First-principles data

orthorhombic Ca₂InPN₄ (space group Pmn2₁, no. 31) by LDA -> binding energy of a hydrogen-like donor 38.7 meV, orbital radius of a hydrogen-like donor 16.4 Å, static permittivity that screens a point charge 11.2
Hg2Nb2O7 (space group Fd-3m), pair: Hg Nb by a learned potential -> cost of the cheapest exchange of two atoms by a learned potential, in cells that it relaxed and DFT didn't 2.58 eV